Ag$_{2}$SbS$_{3}$ (space group Imm2, #44)
functional: PBEsol
remark: without LO-TO splitting
highest zone-center phonon: 328 cm⁻¹

Ga5AlAs3Sb3 (space group Pm), neutral Al-on-As antisite (site 2 of 3), 24-atom cell, from the pure elements
functional: PBEsol
remark: doubtful
formation energy: 1.82 eV

Y$_{3}$Ag$_{3}$SnSe$_{8}$ (space group R$\bar{3}$m, #166), neutral Y vacancy (V$_{\mathrm{Y}}$), 30-atom cell, chemical potentials of the pure elements
functional: PBEsol
formation energy: 5.96 eV

LaRuSbO$_{6}$ (space group P312, #149), (11$\bar{2}$0) surface plane, film 5.3 angstroms in thickness
functional: r2SCAN
ionization energy: 6.01 eV

NbCu$_{2}$ (space group P6$_{3}$/mmc, #194), neutral Cu vacancy (V$_{\mathrm{Cu}}$) (site 2 of 2), supercell size: 36 atoms, chemical potential limit: Cu-rich
functional: r²SCAN+SOC
remark: doubtful: it includes the strain energy of another functional's geometry
formation energy: 1.79 eV

BaSrGa$_{4}$O$_{8}$ (space group Imm2, #44), neutral Ga vacancy (V$_{\mathrm{Ga}}$), 28-atom supercell
functional: r2SCAN
mean outward shift of the defect site's first shell of neighbours: 0.132 Å
largest shift of a host atom: 0.282 Å

Zr$_{2}$Ni$_{2}$P$_{3}$ (space group P$\bar{1}$, #2), Fe on the Ni site (Fe$_{\mathrm{Ni}}$) (site 1 of 2), 1/8 substitution
functional: r²SCAN+rVV10
substitution energy: 0.82 eV

ordered Ta$_{0.5}$Nb$_{0.5}$C (space group R3m, #160)
functional: r²SCAN+SOC
density of states within about 0.2 eV of the Fermi level: 0.084 states/eV per atom